First-principles data

- tantalum metal (Im-3m, no. 229), Ir dissolved: optB86b-vdW on r²SCAN geometries (remark: the same calculation in r2SCAN missed its lab check on differences between solutes) activation energy for vacancy-mediated diffusion at equilibrium, referenced to the most stable site 4.86 eV
- gold (Fm-3m, no. 225), Hf dissolved: RPBE on r²SCAN geometries (remark: the same calculation in r2SCAN missed its lab check on differences between solutes) activation energy for vacancy-mediated diffusion at equilibrium, referenced to the most stable site 1.59 eV
- zirconium (P6₃/mmc, no. 194), Ir dissolved: RPBE on r²SCAN geometries (remark: the same calculation in r2SCAN missed its lab check on differences between solutes) activation energy for vacancy-mediated diffusion at equilibrium, referenced to the most stable site 2.72 eV
- niobium metal (Im-3m, no. 229), Li dissolved: RPBE on r²SCAN geometries (remark: the same calculation in r2SCAN missed its lab check on differences between solutes) activation energy for vacancy-mediated diffusion at equilibrium, referenced to the most stable site 3.00 eV
- hafnium (P6₃/mmc, no. 194), Zr dissolved: optB86b-vdW on r²SCAN geometries (remark: the same calculation in r2SCAN missed its lab check on differences between solutes) activation energy for vacancy-mediated diffusion at equilibrium, referenced to the most stable site 3.22 eV
- molybdenum (Im-3m, no. 229), K dissolved: optB86b-vdW on r²SCAN geometries (remark: the same calculation in r2SCAN missed its lab check on differences between solutes) activation energy for vacancy-mediated diffusion at equilibrium, referenced to the most stable site 3.69 eV
- ruthenium metal (P6₃/mmc, no. 194), K dissolved: DFT-r2SCAN (remark: this method missed its lab check on differences between solutes) activation energy for vacancy-mediated diffusion at equilibrium, referenced to the most stable site 3.90 eV